Task: estimate the AM05 result for the (10-10) surface of trigonal PtCu4Ga (P-3m1) (slab thickness = 10.8 Å).
Answer: E_vac − E_F 4.62 eV

Task: estimate the SCAN+rVV10 result for tetragonal La2Ir3RhSi4 (P-4m2).
Answer: density of states N(E) averaged over approximately E_F ± 0.4 eV 0.363 states/eV per atom

Q: What does PBEsol+DMFT give for Ta3MoC4 (Pm-3m)?
A: The largest paramagnetic-state d-shell local moment at long times is 0.176 μB, the largest instantaneous d-shell moment m_inst is 1.745 μB and the quasiparticle mass enhancement is 1.069.

Q: What does r2SCAN give for a neutral C vacancy defect in hexagonal Zr2AuC (P6_3/mmc) (32-atom supercell)?
A: The density of states N(E) averaged over approximately E_F ± 0.4 eV is 0.674 states/eV per atom.

Q: What does HSE06 give for a neutral Si interstitial in monoclinic Ag2SiTe3 (P2_1/c) (24-atom simulation cell, with respect to the elemental phases) (remark: doubtful: it includes the strain energy of another functional's geometry)?
A: The E_form is 2.15 eV.

Task: estimate the PBEsol result for a (001)-oriented film of Sc2GaSn3 (with a thickness of about 8 Å, orientation given in the ordered crystal's own axes).
Answer: calculated bandgap 0.00 eV

Task: estimate the HSE12s result for a neutral Cl vacancy in KVCl6 (F-43m) (32-atom cell).
Answer: total magnetic moment per cell 1 μB and largest single-site spin moment (m_max) 1.075 μB

Q: What does HISS give for the (11-20) surface of PbSnPo2 (R-3m) (9.2 Å film) (remark: doubtful: it includes the strain energy of another functional's geometry)?
A: The γ_surf is 0.20 J/m².

Task: estimate the PBEsol result for Pb substituting for Si (next to 4 Hf and 4 Si) in C49 HfSi2 (Cmcm) (25% Pb).
Answer: density of states N(E) averaged over approximately E_F ± 0.4 eV 0.303 states/eV per atom

Q: What does r2SCAN give for the (100) surface of D023 ZrAl3 (I4/mmm) (6.0 Å film)?
A: The density of states N(E) averaged over approximately E_F ± 0.2 eV is 0.638 states/eV per atom.

Q: What does r2SCAN give for the (001) surface of orthorhombic TiCoP (Pnma) (slab thickness = 10.2 Å)?
A: The density of states N(E) averaged over approximately E_F ± 0.2 eV is 0.739 states/eV per atom.

Task: estimate the HISS result for the (11-20) surface of K5LiSb2 (R-3m) (11.9 Å film).
Answer: ionisation energy 3.05 eV